Simulation summary

[DFT-PBE] YCuAs₂ (No. 129), tin substituting for arsenic (8-fold site), 1 in every 16 substituted: DOS within ~0.4 eV of EF = 0.224 states/eV per atom
[DFT-PBEsol] Nb2CP (P63/mmc), neutral P-on-C antisite, 32-atom cell: DOS within ~0.4 eV of EF = 0.362 states/eV per atom
[DFT (r2SCAN)] TaNbN2 (Amm2), neutral N vacancy, under +3% of biaxial strain in the (11-20) plane, 32-atom cell: DOS within ~0.4 eV of EF = 0.221 states/eV per atom
[vdW-DF-C09] TiNbAl₆ (No. 123), zinc substituting for aluminum (next to 8 Al and 4 Nb), 1 in every 24 substituted: DOS within ~0.4 eV of EF = 0.360 states/eV per atom